DFT results

| Formula | Space group | Case | Method | Remark | Surface energy γ [J/m^2] |
|---|---|---|---|---|---|
| PdNiGe$_2$ | Pmc2$_1$ | (011) face, nonmagnetic calculation | r2SCAN | - | 1.34 |
| Mn$_3$Sr$_8$N$_8$ | C2/m | (010) face | r2SCAN | - | 0.69 |
| AgZn2BO4 | I-42m | (102) surface | r2SCAN | - | 0.93 |
| In$_2$BiTe$_3$ | Immm | (001) face | RPBE | - | 0.06 |
| PdNdSb | P6$_3$/mmc | (0001) face | r2SCAN | - | 1.19 |
| BeCdSi2As4 | I-4 | (103) surface | r2SCAN | may be polar | 0.81 |
| Co$_4$MgScB$_4$ | P2$_1$/m | (100) face, nonmagnetic calculation | r2SCAN | - | 2.04 |
| CdCu$_2$GeTe$_2$Se$_2$ | C2 | (31$\bar{1}$) face | r2SCAN+rVV10 | may be polar | 0.54 |
| V$_2$Cu$_2$CaO$_8$ | P2$_1$/c | (012) face | r2SCAN+U | - | 0.57 |
| ordered Hg$_{0.75}$Zn$_{0.25}$Se | I$\bar{4}$2m | (102) face | r2SCAN+rVV10 | - | 0.36 |
| cubic AlPt$_3$ | - | (221) face | r2SCAN | - | 1.97 |
| AlZnTi$_2$ | P4/mmm | (203) face | PBEsol | - | 2.04 |
| AuNi$_4$Hf | F$\bar{4}$3m | (311) face, nonmagnetic calculation | PBEsol | - | 2.51 |
| AgPt$_5$Si | P4/mmm | (112) face | r2SCAN | - | 1.53 |
| ScMg$_6$LiO$_8$ | Fm$\bar{3}$m | (100) face | r2SCAN | - | 1.05 |
| AgAsSe | Pnma | (010) face | r2SCAN | - | 0.33 |
| B$_4$C | Cm | (20$\bar{1}$) face | r2SCAN+rVV10 | may be polar | 3.14 |
| VTa$_4$Si$_3$ | I4/mcm | (411) face | r2SCAN | - | 2.64 |
| InLaSrO$_4$ | Pmc2$_1$ | (110) face | r2SCAN | - | 0.86 |
| Ga$_3$Ir$_4$Mn | Pmmm | (001) face | r2SCAN | - | 1.64 |
| Pb$_3$Se$_4$ | R$\bar{3}$m | (11$\bar{2}$6) face | r2SCAN+rVV10 | - | 0.32 |
| Al$_4$Ru | P$\bar{4}$2$_1$c | (210) face | r2SCAN | - | 1.54 |
| Nb6RuZn | P4/mmm | (312) surface | r2SCAN | - | 2.34 |
| ordered W$_{0.125}$Mo$_{0.875}$ | R$\bar{3}$m | (01$\bar{1}$2) face | r2SCAN | - | 3.08 |